{"formula": "Sr₇Mn₇O₂₀", "sg": "P2/m, #10", "xc": "r²SCAN+U", "hull distance [meV atom⁻¹]": 23, "density [g cm⁻³]": 5.61}
{"formula": "Fr₂CrBr₄", "sg": "I4/mmm, #139", "xc": "hybrid DFT (HSE06)", "theoretical smallest valence-to-conduction band separation at the same k-point [eV]": 1.81}
{"formula": "CaV(PO₄)₂", "sg": "C2/m, #12", "xc": "r²SCAN+U", "elastic tensor component C46 [GPa]": -16.8}
{"formula": "La₆US₁₂", "sg": "R3̄, #148", "xc": "r²SCAN+rVV10", "n(S 3p) per atom summed over filled states": 4.6, "normalized first moment of the occupied S 3p projected density of states about the VBM [eV]": -1.62}
{"formula": "Gd₂MgSe₄ spinel", "xc": "r²SCAN+rVV10", "nearest-neighbour bond length d(Mg–Se) [angstrom]": 2.60, "nearest-neighbour bond length d(Gd–Se) [angstrom]": 2.88}
{"formula": "Mo₂(PO₄)₃", "sg": "P1̄, #2", "xc": "r²SCAN+U", "paramagnetic Curie temperature θp [K]": 12}
{"formula": "Rb₃PuF₆", "sg": "P2₁/c, #14", "xc": "DFT (r2SCAN)", "volume magnetization μ0M [T]": 0.27}
{"formula": "La₂PdGa₃Al₄", "sg": "P4̄m2, #115", "xc": "DFT (r2SCAN)", "cell volume per atom [Å3/atom]": 20.1}
{"formula": "Mo₅C₂", "sg": "C2/c, #15", "xc": "DFT (r2SCAN)", "orbital-resolved DOS at EF for Mo 4d (eV⁻¹ per Mo atom)": 0.76, "orbital-resolved DOS at EF for C 2p (eV⁻¹ per C atom)": 0.082}
{"formula": "TaRhS₄", "sg": "Pmn2₁, #31", "xc": "r²SCAN+rVV10 shifted to the HSE06 gap", "theoretical absorption edge offset above Eg [eV]": 0.06, "direct absorption onset at α = 10 μm⁻¹ [eV]": 1.52, "589 nm absorption coefficient due to k-conserving transitions [per μm]": 8.3, "ideal PCE at 0.5 μm absorber thickness (direct transitions only) [%]": 29.8}
{"formula": "Co₄Ni₄Ir", "sg": "C2/m, #12", "xc": "DFT (r2SCAN)", "cell volume per atom [Å3/atom]": 11.1}
{"formula": "zinc aluminate spinel", "sg": "Fd3̄m, #227", "xc": "DFT (r2SCAN)", "avg. Bader charge (Zn) [e]": 1.33, "avg. Bader charge (Al) [e]": 2.59, "avg. Bader charge (O) [e]": -1.63}